First-principles data

formula, symmetry, functional, remark, result
CaTaN2, P63/mmc, DFT (r2SCAN), the magnetic order is undecided, largest atomic moment 0.21 μB; magnetisation 0.14 T; size of the spin polarisation at Fermi level 33 %; lead of parallel spins over the best other order 3 meV per magnetic atom
La2TiVO6, P2_1/c, r2SCAN+U, -, largest atomic moment 2.04 μB; magnetisation 0.00 T; lead of parallel spins over the best other order -18 meV per magnetic atom